* polar Pca2_1 Hf₀.₅Zr₀.₅O₂(001) slab between the Ti faces of two TiN(111) electrodes shorted together, 8 cation planes thick, ordered alloy, rock-salt TiN strained to fit the film, abrupt single-domain model, polarization counted from cubic fluorite, polarized from bottom to top, with one O vacancy in the outermost layer at the bottom interface, one per 79 Å², neutral cell: PBEsol on r2SCAN+rVV10 geometries (remark: not checked against measurements; the film became distorted at an interface) vacancy formation energy (relative to O2 at 0 K, uncorrected) 5.54 eV
* a shorted capacitor of polar (Pca21) Hf0.5Zr0.5O2 (001) between Mo(110) electrodes, 8 cation planes thick, ordered alloy, bcc Mo strained to fit the film, abrupt single-domain model, polarization counted from cubic fluorite, polarized from bottom to top, with one O vacancy between cation planes 2 and 3 from the bottom, on a site that is fourfold in the bulk, one per 79 Å², neutral cell: PBEsol with a finer k-mesh on r2SCAN+rVV10 geometries (remark: not checked against measurements) vacancy formation energy (relative to O2 at 0 K, uncorrected) 5.95 eV
* polar Pca2_1 Hf₀.₅Zr₀.₅O₂(001) slab between the O faces of two IrO₂(100) electrodes shorted together, 8 cation planes thick, ordered alloy, rutile IrO2 strained to fit the film, abrupt single-domain model, polarization counted from cubic fluorite, polarized from bottom to top, with one O vacancy in the outermost layer at the bottom interface, one per 79 Å², neutral cell: PBEsol on r2SCAN+rVV10 geometries (remark: not checked against measurements; includes a change in the film far from the defect; the film became distorted at an interface) vacancy formation energy (relative to O2 at 0 K, uncorrected) 2.47 eV
* orthorhombic (Pca2_1) Hf₀.₅Zr₀.₅O₂(111) ferroelectric capacitor with Ru(0001) electrodes at zero bias, 6 cation planes thick, ordered alloy, hcp Ru strained to fit the film, abrupt single-domain model, polarization counted from cubic fluorite, polarized from bottom to top, with one O vacancy just above cation plane 1 from the bottom (by its place in the cubic fluorite), on a site that is threefold in the bulk, one per 45 Å², neutral cell: RPBE on r2SCAN+rVV10 geometries (remark: not checked against measurements) vacancy formation energy (relative to O2 at 0 K, uncorrected) 4.65 eV
* FE Hf₀.₅Zr₀.₅O₂(111) (Pca2_1) between (111)-oriented rhodium plates with no voltage across them, 6 cation planes thick, ordered alloy, fcc Rh strained to fit the film, abrupt single-domain model, polarization counted from cubic fluorite, polarized from bottom to top, with one O vacancy just under cation plane 2 from the bottom (by its place in the cubic fluorite), on a site that is fourfold in the bulk, one per 45 Å², neutral cell: PBEsol on r2SCAN+rVV10 geometries (remark: not checked against measurements; the defect is spread over several sites) vacancy formation energy (relative to O2 at 0 K, uncorrected) 4.44 eV
* short-circuited MoSi₂(001)/Hf₀.₅Zr₀.₅O₂(001)/MoSi₂(001) capacitor with a ferroelectric Pca2_1 film and Si-terminated electrodes, 8 cation planes thick, ordered alloy, tetragonal MoSi2 strained to fit the film, abrupt single-domain model, polarization counted from cubic fluorite, polarized from bottom to top, with one O vacancy in the outermost layer at the bottom interface, one per 53 Å², neutral cell: spin-polarized r2SCAN+rVV10 on geometries relaxed without spin (remark: not checked against measurements) vacancy formation energy (relative to O2 at 0 K, uncorrected) 4.23 eV
* polar o-phase (Pca21) Hf₀.₅Zr₀.₅O₂(001) with RuAl(110) top and bottom contacts shorted together, 8 cation planes thick, ordered alloy, CsCl-type RuAl strained to fit the film, abrupt single-domain model, polarization counted from cubic fluorite, polarized from bottom to top, with one O vacancy in the outermost layer at the bottom interface, one per 79 Å², neutral cell: RPBE on r2SCAN+rVV10 geometries (remark: not checked against measurements) vacancy formation energy (relative to O2 at 0 K, uncorrected) 3.18 eV
* orthorhombic (Pca2_1) ZrO₂(111) ferroelectric capacitor with Ru(0001) electrodes at zero bias, 6 cation planes thick, hcp Ru strained to fit the film, abrupt single-domain model, polarization counted from cubic fluorite, polarized from bottom to top, with one O vacancy in the outermost layer at the top interface, one per 46 Å², neutral cell: PBEsol on r2SCAN+rVV10 geometries (remark: not checked against measurements) vacancy formation energy (relative to O2 at 0 K, uncorrected) 3.76 eV